Within HSE06, the zinc-zinc pair (Zn<sub>Ga</sub>–Zn<sub>Ga</sub>) in GaInO<sub>4</sub>Zn [#10] (Ga and Zn ordered in rows, charge -1, spin 1/2, about Cs symmetry, nucleus: Zn with 4 O at 1.94 to 2.00 Å, 2.46 Å from the atom with the most spin) is found to have a quadrupole coupling constant of ⁶⁷Zn of 11.4 MHz, a quadrupole asymmetry parameter of 0.18, a net spin within the atom's Voronoi cell of 0.015 electrons, an atomic s spin population ρ<sub>s</sub> (PAW sphere) of -0.006 electrons, a local p-channel spin population (PAW-sphere projection) of -0.006 electrons and a d-projected spin magnetization within the atom's PAW sphere of 0.027 electrons.